Simulation summary

formula	symmetry	method	result
TlNiSbS3	P21/m	r2SCAN+rVV10	electron effective mass along b 0.45 m_e; effective mass of electrons at an angle of 16° to [101] 7.6 m_e; effective mass of electrons at an angle of 15° to [10−1] 27 m_e
CoIr5Al6	Cmmm	DFT-r2SCAN	calculated bandgap energy 0.00 eV
Sr12Cu6In	Im-3	DFT-r2SCAN	distance between nearest copper atoms 2.39 Å; shortest Sr–Cu bond length 3.18 Å; shortest Sr–In bond length 3.89 Å
KLiBi2F8	P-1	r2SCAN shifted to the HSE06 gap	n_∞ 1.64; high-frequency relative permittivity 2.69; RI at 589 nm 1.66; Δn(λ → ∞) 0.031; double refraction for 589 nm light 0.033; Abbe number 43
MgTiPtCu	F-43m	DFT-r2SCAN	CIELAB lightness L* 79; colour parameter a* -7; CIE b* 19; colour coordinate C* (CIELAB) 20
CsK2V3F12	P-1	DFT-HSE06	calculated smallest direct gap 3.33 eV
Zr2NiSi3	Fmmm	DFT-r2SCAN	C44 97.6 GPa; C55 101 GPa; C66 98.3 GPa
ScAlO3 perovskite	Pnma	DFT-r2SCAN	C44 127 GPa; C55 120 GPa; C66 168 GPa
CaY3Pd4	P4/mmm	DFT-r2SCAN	⟨q_Bader⟩(Ca) 1.33 e; ⟨q_Bader⟩(Y) 1.65 e; ⟨q_Bader⟩(Pd) -1.57 e
ZrRuPtIn	I-4m2	DFT-r2SCAN	average interband ε₂ between 800 and 2500 nm 14
Yb2RuH6	Fm-3m	DFT-r2SCAN	⟨V_Bader⟩(Yb) 15.5 Å3; ⟨V_Bader⟩(Ru) 16.0 Å3; ⟨V_Bader⟩(H) 7.2 Å3
Ca3BiP	C2/c	r2SCAN+rVV10	electron effective mass m* 0.21 m_e
Ti4NbCo5	P4/mmm	DFT-r2SCAN	worst-axis ρ_0λ 22.8 ×10⁻¹⁶ Ω m²; transport spin polarization 35 %
Sr2Pb3	P4/mbm	DFT-r2SCAN	interband imaginary permittivity ε″ at 0.5 eV 33; interband imaginary permittivity ε″ at 0.75 eV 17; interband imaginary permittivity ε″ at 1 eV 18; interband imaginary permittivity ε″ at 1.25 eV 26; interband imaginary permittivity ε″ at 1.5 eV 25; interband imaginary permittivity ε″ at 2 eV 17
Sc4Nb2In3N3	C2/c	DFT-r2SCAN	atomic volume 16.4 Å^3/atom
Ti2GeO6	P42/mnm	DFT-HSE06	calculated bandgap energy 2.98 eV
Pd3Pt3In2	Pmmm	DFT-r2SCAN	electron occupation of the 4d subshell per palladium atom 9.3; barycentre of the filled part of the Pd 4d band referenced to the Fermi energy -2.66 eV; electron occupation of the 5d subshell per platinum atom 9.0; barycentre of the filled part of the Pt 5d band referenced to the Fermi energy -2.82 eV; electron occupation of the 5s subshell per indium atom 1.1; barycentre of the filled part of the In 5s band referenced to the Fermi energy -6.15 eV
CaScSe2	P4/nmm	DFT-r2SCAN	worst-axis ρ_0λ 231 ×10⁻¹⁶ Ω m²
CdPdCl4	P21/c	r2SCAN+rVV10	m_h* along b 1.4 m_e; m* of holes at 12° from the normal to (100) 3.9 m_e; m_h at 12° to [001] 15 m_e
RbAlSe2	Fddd	r2SCAN+rVV10	electron effective mass m* 0.29 m_e
CaRh3Sb2	C2/m	DFT-r2SCAN	density of states at the Fermi level 0.45 per eV per atom
KEuPO4	Pnma	DFT-r2SCAN	electron occupation of the 3p subshell per potassium atom 5.9; mean energy of the filled potassium 3p states measured from the valence band edge -15.91 eV; electron occupation of the 5d subshell per europium atom 0.8; mean energy of the filled europium 5d states measured from the valence band edge -7.27 eV; electron occupation of the 4f subshell per europium atom 7.0; mean energy of the filled europium 4f states measured from the valence band edge -0.09 eV
Ba2GaSi3	Fmmm	DFT-r2SCAN	⟨V_Bader⟩(Ba) 28.2 Å3; ⟨V_Bader⟩(Ga) 23.1 Å3; ⟨V_Bader⟩(Si) 25.0 Å3
Ba3SrPu2O9	C2/m	DFT-r2SCAN	effective valence band density of states (300 K) 1.8e+20 cm^-3; ΔE to next VB (same spin) 0.03 eV; absolute energy difference between the majority- and minority-spin VBMs 1.09 eV